Computed values

Crystal  Case  Functional  Remark  Core-level Ta 4f7/2 binding-energy shift (relative to the substrate's own line) [eV]
bare θ-TaN(0001), ending in Ta  surface Ta atom (bonded to 3 N, and to 2 O and Cl of the adsorbate; level with the adsorbate-free surface's top heavy atom) beside reacted MoO2Cl2 (split into ClMo (on Ta), 2 × O (on Ta) and Cl (on Ta)), adsorbate coverage of 1.12 per nm²  RPBE ΔSCF on r²SCAN+rVV10 geometries  its lab check passed, but had no case like this; the surface is metastable, as it has a lower form; other products may be lower  0.01